At the r2SCAN+rVV10 level, the reaction Hf(NMe2)4 → C8H23HfN4* + H* (by C-H scission; Hf(NMe2)4 = tetrakis(dimethylamido)hafnium) at a full inhibitor layer of hexamethyldisilazane (bound by SiMe3(NHSiMe3) → Si2C6H18N* + ½ H2; 2.0 per nm²), less one molecule per cell, on W(110) (clean surface) (1.48 nm² supercell) (remark: other bonds change too) shows a C–H distance of the forming or breaking bond in the activated complex of 1.46 Å, a H–W distance of the forming or breaking bond in the activated complex of 1.84 Å and a C–W distance of the forming or breaking bond in the activated complex of 2.50 Å.

At the r2SCAN+rVV10 level, the reaction Ru(dmbd)(CO)3 → C9H9O3Ru* + H* (by C-H scission; Ru(dmbd)(CO)3 = tricarbonyl(2,3-dimethylbutadiene)ruthenium) at a full inhibitor layer of 3-hexyne (bound by hexyne → C6H9* + ½ H2; 3.2 per nm²), less one molecule per cell, on Ru(0001) (clean surface) (1.57 nm² supercell) shows a C–H distance of the forming or breaking bond in the activated complex of 1.67 Å, a H–Ru distance of the forming or breaking bond in the activated complex of 1.76 Å and a C–Ru distance of the forming or breaking bond in the activated complex of 2.39 Å.